crystal, symmetry, system, method, remark, surface energy per unit area [J/m2]
ScLa4, "I4/mmm, no. 139", "(101)-oriented surface, 3.6 Å thin film", PET-OMat-S (machine-learned potential), -, 0.87
Ca3Ga2Ge2, Immm, "(100) surface, 10.1 Å film", DFT-r2SCAN, -, 1.11
La2CaP, "R-3m, no. 166", "(11-20)-oriented surface, 4.0 Å thin film", DFT-HSE06, doubtful: it includes the strain energy of another functional's geometry, 0.78
Fe2V3, "P4/mmm, no. 123", "(110)-oriented surface, 8.1 Å thin film", DFT-r2SCAN, doubtful, 2.50
Au2SrGe2, "P4/nmm, no. 129", "(110)-oriented surface, 8.9 Å thin film", HSE12s, doubtful: it includes the strain energy of another functional's geometry, 0.79
Ni8W, "I4/mmm, no. 139", "(001)-oriented surface, 3.5 Å thin film", WC, doubtful: it includes the strain energy of another functional's geometry, 3.19
6R-calcium disilicide, -, "(11-20)-oriented surface, 7.7 Å thin film", DFT-PBEsol, -, 1.00
In2BaTe4, "I422, no. 97", "(100)-oriented surface, 8.5 Å thin film", DFT-PBEsol, -, 0.22
LuPtP, P-6m2, "(11-20) surface, 6.1 Å film", r2SCAN+SOC, -, 1.56
Pb5Ba3, "Cmcm, no. 63", "(100)-oriented surface, 11.1 Å thin film", r2SCAN+SOC, doubtful: it includes the strain energy of another functional's geometry, 0.51
In2NiPt3La2, "P3m1, no. 156", "(11-20)-oriented surface, 6.9 Å thin film", r2SCAN+rVV10, doubtful: it includes the strain energy of another functional's geometry, 1.34
Sc2SeS, R3m, "(11-20) surface, 10.9 Å film", DFT-r2SCAN, -, 1.19
In2Cu3Pd4, "C2/m, no. 12", "(001)-oriented surface, 15.9 Å thin film", DFT-PBEsol, -, 1.60
HfRuPtSi2, I-4m2, "(100) surface, 3.9 Å film", PET-OMat-S (machine-learned potential), -, 1.80
MgCaP, "I4/mmm, no. 139", "(100)-oriented surface, 4.1 Å thin film", DFT (LDA), -, 0.92
ordered In0.2Al0.8As0.2Sb0.8, "R3m, no. 160", "(11-20)-oriented surface, 4.3 Å thin film", SevenNet-l3i5 (machine-learned potential), -, 0.39
AlIr2HfSr, "I-4m2, no. 119", "(100)-oriented surface, 8.5 Å thin film", DFT-r2SCAN, -, 1.45
Co3Nb, "Pmmn, no. 59", "(001)-oriented surface, 9.0 Å thin film", DFT-PBEsol, -, 2.75
FeNi2, P-62m, "(10-10) surface, 5.9 Å film", EAM (force field), -, 1.51
MnScGe, "P-62m, no. 189", "(10-10)-oriented surface, 22.6 Å thin film", DFT-PBEsol, -, 2.06
Ga6Sn, P4/nbm, "(100) surface, 8.6 Å film", DFT-PBEsol, -, 0.67
bismuth oxyselenide, "C2/c, no. 15", "(001)-oriented surface, 8.6 Å thin film", HISS, doubtful: it includes the strain energy of another functional's geometry, 0.33
TiRh3, Pm-3m, "(111) surface, 6.6 Å film", DFT-r2SCAN, -, 2.39
Al4Co2Ru3Ta, "Amm2, no. 38", "(010)-oriented surface, 8.4 Å thin film", PET-OMat-S (machine-learned potential), -, 2.18
Tc2P3, "C2/m, no. 12", "(100)-oriented surface, 15.3 Å thin film", MACE-MPA-0 (machine-learned potential), -, 1.01
ordered Cd0.2Hg0.8Se0.6Te0.4, "Imm2, no. 44", "(100)-oriented surface, 4.5 Å thin film", DFT-PBEsol, -, 0.17
WCoPt2, I4/mmm, "(100) surface, 5.7 Å film", HSE03, doubtful: it includes the strain energy of another functional's geometry, 2.30
NiPtFe2, "I4/mmm, no. 139", "(100)-oriented surface, 7.3 Å thin film", DFT-HSE06, doubtful: it includes the strain energy of another functional's geometry, 2.02
K5H4F, "Immm, no. 71", "(100)-oriented surface, 3.9 Å thin film", DFT-PBEsol, -, 0.30
CuRu4Ti5, "P4/m, no. 83", "(110)-oriented surface, 14.4 Å thin film", PET-MAD-S 1.6 (machine-learned potential), "doubtful: the cells may differ in a second way, such as a distortion that only some of them made, so their differences needn't come from the stated change", 2.99
Y5ZrSb6, C2/m, "(010) surface, 19.3 Å film", DFT-PBEsol, -, 1.16
Ir2Mo, "I4_1/amd, no. 141", "(001)-oriented surface, 11.5 Å thin film", MACE-MPA-0 (machine-learned potential), -, 2.98